Crystal & System & Method & Remark & Result \\
\hline
initially bare W(110), after adding 14.2 O per nm² & one impact of a neutral 25 eV Ar atom, incident along the normal, aimed at a point 0.1 Å from the highest W atom, on a line that passes 1.59 Å from O 1.2 Å above the top and 1.61 Å from O 1.2 Å above the top, slab at 0 K, depths below the host's highest atom, negative above it & r2SCAN molecular dynamics & one trajectory, not a mean & projectile depth at 1.2 fs -4.26 angstrom; projectile depth at 7.1 fs -3.61 angstrom; projectile depth at 13 fs -2.97 angstrom; projectile depth at 19.1 fs -2.35 angstrom; projectile depth at 27.2 fs -1.72 angstrom; projectile depth at 30.4 fs -1.61 angstrom \\
clean β-Si$_{3}$N$_{4}$ (0001) surface after reconstruction & one impact of a neutral 25 eV Ar atom, θ = 0° from the surface normal, impact parameter b = 1.78 Å (N, depth 0.8 Å) and 0.46 Å (Si, depth 1.9 Å), T$_{slab}$ = 0 K, depth = 0 at the topmost host atom, negative above & r2SCAN molecular dynamics & one trajectory, not a mean & projectile depth at 1.2 fs -2.12 angstrom; projectile depth at 7.1 fs -1.47 angstrom; projectile depth at 13.1 fs -0.82 angstrom; projectile depth at 19.2 fs -0.18 angstrom; projectile depth at 26.4 fs 0.45 angstrom; projectile depth at 28.3 fs 0.56 angstrom \\
Si(111), with one H on each top Si atom & one impact of a neutral 25 eV Ar atom, incident along the normal, aimed at a point 0.1 Å from the highest Si atom, on a line that passes 0.10 Å from H 1.5 Å above the top and 0.10 Å from Si at the top, slab at 0 K, depths below the host's highest atom, negative above it & r2SCAN molecular dynamics & one trajectory, not a mean & projectile depth at 1.2 fs -4.47 angstrom; projectile depth at 7.1 fs -3.82 angstrom; projectile depth at 13 fs -3.17 angstrom; projectile depth at 19 fs -2.55 angstrom; projectile depth at 22.3 fs -2.24 angstrom; projectile depth at 26.4 fs -1.92 angstrom \\